Calculated properties

LaSc2Ni (space group P4/mmm), (1 1 0) facet, t_film = 9.2 Å; PBEsol; workfunction: 3.2 eV
Au2In (space group I4/mcm), (1 0 1) facet, t_film = 11.4 Å; HSE06; workfunction: 4.6 eV
Mg4Pt3 (space group R-3m), (0001) facet, t_film = 21.2 Å; r2SCAN; workfunction: 3.3 eV
Cu6InSn (space group P-6m2), (11-20) facet, t_film = 5.4 Å; HSE06; workfunction: 4.4 eV
SrRuRhSi2 (space group I-4m2), (1 0 0) facet, t_film = 6.2 Å; PBEsol; workfunction: 3.9 eV
RuZn2Si, slab model of the (10-10) surface, film thickness ~10 Å, plane indexed on the ordered lattice; HSE06; workfunction: 4.3 eV
Fe2Co3Ge (space group P-3m1), (10-10) facet, t_film = 3.4 Å; HSE06 (remark: doubtful); workfunction: 3.9 eV
SrRhAuGa2 (space group P4/nmm), (1 1 0) facet, t_film = 8.7 Å; MS-B86bl; workfunction: 3.6 eV
Zr3PtCu2Al3 (space group P-62m), (10-10) facet, t_film = 17.0 Å; r²SCAN+SOC; workfunction: 3.3 eV
Pt2Cu5Ge (space group Pbam), (1 0 0) facet, t_film = 13.1 Å; r²SCAN+rVV10+SOC; workfunction: 4.7 eV
Y3Pt2AgIn3 (space group P-62m), (10-10) surface, 13.3 Å film; WC; workfunction: 3.5 eV
Pd2ZnIn (space group Fm-3m), (1 1 0) facet, t_film = 11.1 Å; HSE06; workfunction: 4.5 eV
MgIr8 (space group I4/mmm), (100) surface, 8.2 Å film; HSEsol; workfunction: 4.7 eV
Hf3NiGe2 (space group Pnma), (0 0 1) facet, t_film = 10.2 Å; HSE06; workfunction: 4.3 eV
TiZrTaSe6 (space group R3), free-standing 2D crystal, 2-layer stack; vdW-DF-cx; workfunction: 5.2 eV
alpha-Sr2VO4 (space group I4/mmm), (1 0 0) facet, t_film = 9.4 Å; HSE12s; workfunction: 3.3 eV
Y5Bi4S (space group I4/m), (1 1 0) facet, t_film = 6.8 Å; HSEsol; workfunction: 3.8 eV
Ta4WMo (space group P4/mmm), (1 1 0) facet, t_film = 6.8 Å; LDA; workfunction: 4.9 eV
Zr2Ti2CrN5 (space group I4/mmm), (1 1 0) facet, t_film = 4.4 Å; BLYP; workfunction: 1.9 eV
Al8Si (space group I4/mmm), (1 0 1) facet, t_film = 7.2 Å; HSE06; workfunction: 4.2 eV
Ta5WRu4 (space group P4/mmm), (1 1 0) facet, t_film = 9.0 Å; PBEsol; workfunction: 4.7 eV
CaLaNi4Ge2 (space group P-6m2), (11-20) facet, t_film = 8.1 Å; r²SCAN+rVV10; workfunction: 3.7 eV
VSn2 (space group I4/mcm), (1 0 0) facet, t_film = 10.0 Å; PBEsol; workfunction: 4.5 eV
L12 TmAl3, (1 1 1) facet, t_film = 7.2 Å; r2SCAN (remark: doubtful: the cell isn't fully relaxed); workfunction: 3.9 eV
Y2CuSe (space group Cmcm), (100) surface, 3.9 Å film; LDA; workfunction: 3.1 eV
Ba8AuIn2 (space group C2/m), (0 0 1) facet, t_film = 7.6 Å; HSE12s; workfunction: 2.5 eV
Rh8Sn (space group I4/mmm), (1 0 0) facet, t_film = 8.1 Å; r²SCAN+SOC; workfunction: 4.3 eV
W2SnS4Se2, Cl atom occupying a Se lattice site (next to 1 Sn and 2 W) in a sheet, doped with 25% chlorine; r2SCAN (remark: doubtful); workfunction: 5.2 eV
Mg4FeRh5 (space group P4/mmm), (1 0 1) facet, t_film = 9.0 Å; r2SCAN; workfunction: 3.7 eV
Sc3SnO (space group P4/mbm), (1 0 0) facet, t_film = 12.3 Å; PBEsol; workfunction: 2.8 eV
HfNbNiSi2 (space group C2/m), (010) surface, 7.6 Å film; r2SCAN; workfunction: 4.3 eV
Pd2In3 (space group P-3m1), (11-20) facet, t_film = 9.1 Å; r2SCAN; workfunction: 4.4 eV